First-principles data

Formula; Symmetry; Case; Functional; Remark; Result
Nb2Co3Sn; P63/mmc; -; r²SCAN; -; formation energy 0.0 eV/atom
Ag3Zn2F8; C2/m; -; WC; doubtful: it includes the strain energy of another functional's geometry; formation energy -1.6 eV/atom
(100)-oriented RuPd2NiGe2 surface; P42/nmc; 7.3 Å thick film; r²SCAN; -; density of states within about 0.2 eV of the Fermi level 0.535 states/eV per atom
(110)-oriented ZrIr2Zn surface; Fm-3m; 4.4 Å thick film; PBEsol; -; work function 4.3 eV
(100)-oriented Ca2Pt2In surface; C2/c; 4.8 Å thick film; MACE-MPA-0 (machine-learned potential); -; surface energy 0.8 J/m2
ZrPtGa2; Pnma; neutral vacant Pt site, 32-atom supercell, referenced to the pure elements; HSE06; doubtful: it includes the strain energy of another functional's geometry; formation energy 3.0 eV
KSnH; Ama2; -; PBEsol; without LO-TO splitting; highest zone-center phonon 1465 cm-1
(10-10)-oriented PbCdSe2 surface; P63mc; 11.0 Å thick film; PBEsol; -; electron affinity 4.1 eV
HfZrRuRh; F-43m; -; PBEsol; -; formation energy -0.7 eV/atom
Hf3Rh2Al3; P-62m; neutral Hf-on-Rh antisite, 24-atom cell, from the pure elements; PBEsol; -; formation energy 3.6 eV
(101)-oriented VRuAg2 surface; P4/nmm; 8.6 Å thick film; SCAN+rVV10; -; computed band gap 0.0 eV
(0001)-oriented TiIr3 surface; P63/mmc; 8.8 Å thick film; PET-MAD-S 1.6 (machine-learned potential); -; surface energy 2.8 J/m2
Ga3AlP2As2; Fmm2; neutral vacant As site, supercell of 32 atoms; SCAN; -; "net spin moment of the cell 0.929 μB; largest spin moment on one atom 0.093 μB"
La8IrPt5; I-4; -; r²SCAN; -; density of states within about 0.4 eV of the Fermi level 0.849 states/eV per atom
(110)-oriented CoCrO4 surface; Cmcm; 8.9 Å thick film; HSE06; -; computed band gap 2.4 eV
Ta2WVS8; P3m1; Sb incorporated on the S sublattice (site 6 of 8), site fraction 1/24; rVV10; -; "density of states within about 0.4 eV of the Fermi level 0.594 states/eV per atom; spin polarisation near the Fermi level -8.06 %; net spin moment of the cell 2.969 μB; largest spin moment on one atom 0.879 μB"
perovskite YTiO3; Pnma; Gd incorporated on the Y sublattice, site fraction 1/8; PBEsol; -; "density of states within about 0.4 eV of the Fermi level 0.485 states/eV per atom; spin polarisation near the Fermi level 32.64 %; net spin moment of the cell 14.13 μB; largest spin moment on one atom 6.780 μB"
MnCo4Ge6; I-42m; -; PBEsol; -; "density of states within about 0.4 eV of the Fermi level 0.425 states/eV per atom; spin polarisation near the Fermi level -17.38 %; largest spin moment on one atom 3.982 μB"
(010)-oriented Fe5Ir surface; Cmmm; 13.0 Å thick film; PBEsol; -; surface energy 3.0 J/m2
La2Co3CuAs4; P-4m2; Al incorporated on the As sublattice (site 2 of 3), x_Al = 12.5%; PBEsol; -; "density of states within about 0.4 eV of the Fermi level 0.685 states/eV per atom; spin polarisation near the Fermi level -16.58 %; net spin moment of the cell 1.426 μB; largest spin moment on one atom 0.673 μB"
SrAgVTe3; P21/m; (100) surface, 7.6 Å film; HSE06; -; largest spin moment on one atom 2.244 μB
(11-20)-oriented Sc2N surface; R-3m; 6.4 Å thick film; r²SCAN; -; computed band gap 0.0 eV
Sr3ScFe2O9; P-3m1; Ba incorporated on the Sr sublattice (site 2 of 2), site fraction 1/9; PBEsol; -; "density of states within about 0.4 eV of the Fermi level 0.257 states/eV per atom; spin polarisation near the Fermi level -63.69 %; net spin moment of the cell 15.03 μB; largest spin moment on one atom 1.908 μB"
Zr4PdAg; P4/mmm; -; SevenNet-l3i5 (machine-learned potential); -; "shear modulus (Hill average) 25.35 GPa; Young's modulus (Hill average) 70.33 GPa; elastic constant C11 135.8 GPa; elastic constant C12 82.40 GPa; elastic constant C13 93.36 GPa; elastic constant C33 124.5 GPa"
Cu2NiAsS4; I-42m; (100) surface, 13.0 Å film; HSE06; doubtful: it includes the strain energy of another functional's geometry; surface energy 0.3 J/m2
(11-20)-oriented Na2ScO6I surface; R-3; 5.5 Å thick film; PBEsol; -; ionization potential 5.7 eV
(110)-oriented Zr5Fe4Co surface; P4/mmm; 8.9 Å thick film; HSE06; -; magnetic moment 0.6 μB/atom
ZrNbMn2; Fm-3m; -; PBEsol; -; magnetic moment 0.1 μB/atom
Ta2Nb2C5; Cm; -; mBEEF; doubtful: it includes the strain energy of another functional's geometry; energy of mixing from Ta4C5 and Nb4C5 in the I4/m structure -0.042 meV/atom
SrCuO2; Cmcm; W substituting for Cu, 12.5% W; vdW-DF3-opt2; -; density of states within about 0.4 eV of the Fermi level 0.195 states/eV per atom
MoReS3Te; Pm; nanosheet, 2 layers thick; r²SCAN; doubtful: the cells may differ in a second way, such as a distortion that only some of them made, so their differences needn't come from the stated change; density of states within about 0.2 eV of the Fermi level 0.550 states/eV per atom
perovskite NaUO3; -; N incorporated on the O sublattice (4-fold site), site fraction 1/24; r²SCAN; doubtful: it includes the strain energy of another functional's geometry; substitution energy 4.4 eV